Calculated properties

Compound & Space group & Method & Result \\
\hline
wollastonite-2M (calcium metasilicate) & - & DFT (r2SCAN) & rms vibrational amplitude of calcium along a single axis at T = 0 K 0.047 Å; rms vibrational amplitude of silicon along a single axis at T = 0 K 0.041 Å; rms vibrational amplitude of oxygen along a single axis at T = 0 K 0.058 Å \\
CaNb4O11 & P6322 & DFT (r2SCAN) & rms vibrational amplitude of calcium along a single axis at T = 0 K 0.052 Å; rms vibrational amplitude of niobium along a single axis at T = 0 K 0.035 Å; rms vibrational amplitude of oxygen along a single axis at T = 0 K 0.058 Å \\
Ba5Bi3 & P63/mcm & r2SCAN+rVV10 & rms vibrational amplitude of barium along a single axis at T = 0 K 0.047 Å; rms vibrational amplitude of bismuth along a single axis at T = 0 K 0.039 Å \\
Ti4Ge3Si & P21/m & DFT (r2SCAN) & rms vibrational amplitude of titanium along a single axis at T = 0 K 0.041 Å; rms vibrational amplitude of germanium along a single axis at T = 0 K 0.037 Å; rms vibrational amplitude of silicon along a single axis at T = 0 K 0.046 Å \\
alpha-indium iodate & - & DFT (r2SCAN) & rms vibrational amplitude of indium along a single axis at T = 0 K 0.038 Å; rms vibrational amplitude of iodine along a single axis at T = 0 K 0.040 Å; rms vibrational amplitude of oxygen along a single axis at T = 0 K 0.068 Å \\
Ca3Ge3Mo2O12 & Ia-3d & r2SCAN+U & rms vibrational amplitude of calcium along a single axis at T = 0 K 0.047 Å; rms vibrational amplitude of germanium along a single axis at T = 0 K 0.034 Å; rms vibrational amplitude of molybdenum along a single axis at T = 0 K 0.032 Å; rms vibrational amplitude of oxygen along a single axis at T = 0 K 0.055 Å \\
BiCu2O2(AsO4) & Pnma & DFT (r2SCAN) & rms vibrational amplitude of bismuth along a single axis at T = 0 K 0.032 Å; rms vibrational amplitude of copper along a single axis at T = 0 K 0.041 Å; rms vibrational amplitude of arsenic along a single axis at T = 0 K 0.035 Å; rms vibrational amplitude of oxygen along a single axis at T = 0 K 0.059 Å \\
SrSnIrO6 & P-31c & DFT (r2SCAN) & rms vibrational amplitude of strontium along a single axis at T = 0 K 0.042 Å; rms vibrational amplitude of tin along a single axis at T = 0 K 0.033 Å; rms vibrational amplitude of iridium along a single axis at T = 0 K 0.028 Å; rms vibrational amplitude of oxygen along a single axis at T = 0 K 0.057 Å \\
cadmium sulfide & P63mc & r2SCAN+rVV10 & rms vibrational amplitude of cadmium along a single axis at T = 0 K 0.047 Å; rms vibrational amplitude of sulfur along a single axis at T = 0 K 0.054 Å \\
YAgHfS4 & Imma & DFT (r2SCAN) & rms vibrational amplitude of silver along a single axis at T = 0 K 0.049 Å; rms vibrational amplitude of yttrium along a single axis at T = 0 K 0.043 Å; rms vibrational amplitude of hafnium along a single axis at T = 0 K 0.035 Å; rms vibrational amplitude of sulfur along a single axis at T = 0 K 0.051 Å \\
gold(III) oxide & Fdd2 & DFT (r2SCAN) & rms vibrational amplitude of gold along a single axis at T = 0 K 0.028 Å; rms vibrational amplitude of oxygen along a single axis at T = 0 K 0.052 Å \\
ScIrO4 & P21/c & DFT (r2SCAN) & rms vibrational amplitude of scandium along a single axis at T = 0 K 0.042 Å; rms vibrational amplitude of iridium along a single axis at T = 0 K 0.025 Å; rms vibrational amplitude of oxygen along a single axis at T = 0 K 0.053 Å \\
NaAgPbBr4 & Imma & r2SCAN+rVV10 & rms vibrational amplitude of sodium along a single axis at T = 0 K 0.078 Å; rms vibrational amplitude of silver along a single axis at T = 0 K 0.060 Å; rms vibrational amplitude of lead along a single axis at T = 0 K 0.047 Å; rms vibrational amplitude of bromine along a single axis at T = 0 K 0.058 Å \\
SrAl2S4 & Cccm & DFT (r2SCAN) & rms vibrational amplitude of strontium along a single axis at T = 0 K 0.047 Å; rms vibrational amplitude of aluminum along a single axis at T = 0 K 0.052 Å; rms vibrational amplitude of sulfur along a single axis at T = 0 K 0.054 Å \\
Ca2VN3 & C2/c & DFT (r2SCAN) & rms vibrational amplitude of calcium along a single axis at T = 0 K 0.049 Å; rms vibrational amplitude of vanadium along a single axis at T = 0 K 0.036 Å; rms vibrational amplitude of nitrogen along a single axis at T = 0 K 0.060 Å \\
iron(II) titanate & P1 & r2SCAN+U & rms vibrational amplitude of iron along a single axis at T = 0 K 0.042 Å; rms vibrational amplitude of titanium along a single axis at T = 0 K 0.039 Å; rms vibrational amplitude of oxygen along a single axis at T = 0 K 0.054 Å \\
Na3NpO4 & Fmmm & DFT (r2SCAN) & rms vibrational amplitude of sodium along a single axis at T = 0 K 0.067 Å; rms vibrational amplitude of neptunium along a single axis at T = 0 K 0.027 Å; rms vibrational amplitude of oxygen along a single axis at T = 0 K 0.059 Å \\
defect chalcopyrite HgGa2Te4 & I-4 & r2SCAN+rVV10 & rms vibrational amplitude of mercury along a single axis at T = 0 K 0.043 Å; rms vibrational amplitude of gallium along a single axis at T = 0 K 0.047 Å; rms vibrational amplitude of tellurium along a single axis at T = 0 K 0.041 Å \\
bismuthyl nitrate & Pcca & r2SCAN+rVV10 & rms vibrational amplitude of bismuth along a single axis at T = 0 K 0.033 Å; rms vibrational amplitude of nitrogen along a single axis at T = 0 K 0.056 Å; rms vibrational amplitude of oxygen along a single axis at T = 0 K 0.070 Å \\
Ca2Pt2Ge & C2/c & DFT (r2SCAN) & rms vibrational amplitude of calcium along a single axis at T = 0 K 0.052 Å; rms vibrational amplitude of platinum along a single axis at T = 0 K 0.033 Å; rms vibrational amplitude of germanium along a single axis at T = 0 K 0.042 Å \\
HfFeRhAl & F-43m & DFT (r2SCAN) & rms vibrational amplitude of hafnium along a single axis at T = 0 K 0.027 Å; rms vibrational amplitude of iron along a single axis at T = 0 K 0.038 Å; rms vibrational amplitude of rhodium along a single axis at T = 0 K 0.031 Å; rms vibrational amplitude of aluminum along a single axis at T = 0 K 0.047 Å \\
Rb3Sc2Cl9 & R-3c & r2SCAN+rVV10 & rms vibrational amplitude of rubidium along a single axis at T = 0 K 0.061 Å; rms vibrational amplitude of scandium along a single axis at T = 0 K 0.051 Å; rms vibrational amplitude of chlorine along a single axis at T = 0 K 0.065 Å \\
ScInSe2 & R-3m & r2SCAN+rVV10 & rms vibrational amplitude of scandium along a single axis at T = 0 K 0.048 Å; rms vibrational amplitude of indium along a single axis at T = 0 K 0.059 Å; rms vibrational amplitude of selenium along a single axis at T = 0 K 0.044 Å \\
Ca3Ga2Si3O12 garnet & - & DFT (r2SCAN) & rms vibrational amplitude of calcium along a single axis at T = 0 K 0.045 Å; rms vibrational amplitude of gallium along a single axis at T = 0 K 0.035 Å; rms vibrational amplitude of silicon along a single axis at T = 0 K 0.039 Å; rms vibrational amplitude of oxygen along a single axis at T = 0 K 0.051 Å \\